| Compound | Space group | Case | Functional | Remark | Result |
|---|---|---|---|---|---|
| Zr₄AsP₃ | Pm3̄m | - | r²SCAN | - | average volume per atom 19.0 A^3/atom |
| ZrCo5 | F-43m | - | LDA | - | average volume per atom 11.7 A^3/atom |
| MgLa₂PbO₆ | R3̄ | - | mBJ | - | CBM effective mass 1.10 m₀ |
| YLuTi2O6 | P-3m1 | - | r²SCAN | - | average volume per atom 12.5 A^3/atom |
| BaZrPI | R3m | - | MACE-MPA-0 (machine-learned potential) | - | min. optical phonon freq. at Γ (imag. as negative) 58.45 1/cm |
| Zn3GeS2Se2 | Cmmm | - | LDA | doubtful: it includes the strain energy of another functional's geometry | formation energy per atom -0.44 eV atom⁻¹ |
| Ta₃Co₂Mo₄ | P3̄m1 | - | EAM (force field) | - | arithmetic mean of the Voigt and Reuss shear moduli 80.42 GPa; Young's modulus (Voigt–Reuss–Hill average) 211.8 GPa; C11 310.8 GPa; C12 141.3 GPa; C13 127.7 GPa; C33 321.6 GPa |
| In₂Al₃N₃P₂ | R3m | - | GGA-PBEsol | - | DOS within ~0.2 eV of EF 0.094 states/eV per atom |
| Sr₅LaN₄ | C2/m | +0.5% biaxial strain in the (100) plane | r²SCAN | - | a-axis length 16.59 Å; lattice constant b 3.816 Å; lattice parameter c 7.805 Å; crystal density 4.332 g cm⁻³; ⟨dNN⟩ 2.566 Å; minimum first-shell coordination distance d_min of Sr 2.519 Å |
| TaV5Rh2 | P-4m2 | -1% biaxial strain in the (001) plane | BEEF-vdW | doubtful: the average over energy may be far from the value at the Fermi level itself, and can even change the other way | DOS within ~0.2 eV of EF 0.874 states/eV per atom |
| BaPdS₂ | Cmcm | -3% biaxial strain in the (001) plane | HSE | - | CBM effective mass 0.53 m₀ |
| InFeGaF₆ | C2 | spins 90° spiral | HISS | - | largest single-site spin moment (m_max) 3.503 Bohr magnetons; energy relative to the FM-initialized state -0.291 meV per Fe atom |